First-principles data

crystal	symmetry	case	functional	remark	result
WF6(ads) on freestanding ML-WSe2	-	molecular adsorbate, areal density 0.66 nm⁻²	rev-vdW-DF2//r2SCAN+rVV10	not checked against measurements; the gap nearly closes, so it's sensitive to the cell and method	adsorption energy (negative if bound) -0.23 eV
ZnSe	F-43m, #216	glide on (111) with slip vector 1/6[11-2], glide set, p = 10×10²⁰ cm⁻³	PBEsol on r2SCAN geometries	not checked against measurements	unstable stacking fault energy (relaxed only along the normal) 659 mJ/m²; fault energy after the whole slip (relaxed only along the normal) 20.5 mJ/m²
polar o-HfO2 with 3.12% of the cations replaced by Sr and 1.56% of the O sites left vacant as compensation	-	(111) film, 0% biaxial strain, Hf31SrO63 SQS cell, homogeneous polarization switching with polar and spacer layers interchanged	DFT (LDA)	not checked against measurements	energy of the reversed state relative to the start, with the dopants left in place 23.7 meV per formula unit; spontaneous polarization (half the charge switched along c) 52.6 μC/cm²
β-Si3N4	P6_3/m, #176	V_Si, charge -1, spin 1/2, about C1 symmetry, nucleus: Si with 4 N at 1.73 to 1.74 Å, 3.92 Å from the atom with the most spin	PBEsol on HSE06 geometries	the isotropic part lacks core polarization	isotropic ²⁹Si hyperfine coupling a 3.40 MHz; axial ²⁹Si hyperfine coupling b (A∥ = a + 2b) -0.48 MHz
amorphous SiO2 bearing 4.1 OH groups per square nanometer	-	adsorbed product of the step O-H* + O-Zr(C5H5)(NMe2)2* → (O)2Zr(C5H5)(NMe2)* + HNMe2 (earlier: ZrCp(NMe2)3 binds at O-H and loses NMe2 as HNMe2), adsorbed at a surface density of 0.69 × 10¹⁴ per cm²	r2SCAN on r2SCAN+rVV10 geometries	one small patch, and a learned potential made the glass; the surface is metastable, as it has a lower form; the product may have lower forms	shift of the vacuum level by the adsorbate (relative to the adsorbate-free surface) -0.76 eV
amorphous In-Ga-Zn-O (In:Ga:Zn = 5:1:6)	-	O atom (bonded to 2 In and 1 Zn; 2.86 Å from the defect) at interstitial H (charge +1; as a hydroxyl; nearest metals Zn at 2.3 Å, Zn at 2.5 Å, In at 2.5 Å, In at 2.7 Å and In at 2.9 Å)	DFT-r2SCAN	such values missed their lab check; a learned potential made the glass	quadrupole coupling C_Q of ¹⁷O 4.68 MHz; field-gradient asymmetry η 0.59
antiparallel bilayer of HfSe2 with its upper layer shifted 1/6 of the cell's long diagonal from AbC CbA stacking	-	under a vertical pressure of 8 GPa, sites lettered from the bottom, anions in capitals, AbC AcB is at 1/3	r2SCAN+rVV10	not checked against measurements	energy (enthalpy) relative to AbC AcB stacking 197.57 meV per unit cell; interlayer spacing between the facing atomic planes 2.881 Å; electrostatic potential step (vacuum above minus below) 31.6 mV
As dangling bond (backed by one As, one Ga and one In) with O in place of the As near the interface of Al2O3 on As-terminated In0.5Ga0.5As(001)	-	0.9 Å deep in In0.5Ga0.5As, interface 1, top As-terminated In0.5Ga0.5As(001)/Al2O3 interface	DFT-HSE06	one site in one model	net spin moment (charge state -2) 0.00 μB; length of the O atom's shortest bond, to Ga (charge state -2) 1.817 Å; intrinsic atomic orbital (IAO) charge of the O atom (charge state -2) -0.84 e
encounter complex of Si(OCH3)3(CH2CH2CH3) and SiH(OSiH3)3 on the gas-phase pathway to Si(OCH3)2(CH2CH2CH3)(Si(OSiH3)3) and CH3OH	-	singlet; second reactant: a molecular model of a hydride; surface modeled: silica	ωB97X-D3(BJ)	-	entropy at 298 K and 1 bar relative to the separated reactants -197.6 J/(mol K); total Hirshfeld charge on the first reactant's atoms 0.14 e
MgO	-	Al_i, at the chemical-potential limit giving the lowest formation energy, Δμ(Al) = 0 eV (elemental reference)	r2SCAN with HSE06 band edges	a lower state may be missing; not checked against measurements	formation energy with Fermi level at valence band top (charge +2) 0.41 eV; formation energy with Fermi level at valence band top (charge +1) 5.23 eV
amorphous InGaZnO4 of low density (5.24 g/cm³)	-	In atom (bonded to 6 O; to 5 O without the defect; 3.13 Å from the defect) at interstitial H (charge -1; as a hydroxyl; nearest metals Ga at 2.5 Å, In at 2.6 Å, In at 2.8 Å, In at 2.8 Å and In at 3.1 Å)	HSE06 on r2SCAN geometries	such values missed their lab check, which had only other elements; a learned potential made the glass; metals trap two of the electrons, and in HSE06 such forms are almost never as stable as charge +1	quadrupole coupling C_Q of ¹¹⁵In 227 MHz
gaseous InCl3(CO)	-	name: carbonyltrichloroindium	ωB97M-V//ωB97X-D3(BJ)	-	Cl 3p share of the orbital emptied by vertical ionization 99 %; root-mean-square radius of the orbital emptied by vertical ionization 1.8 Å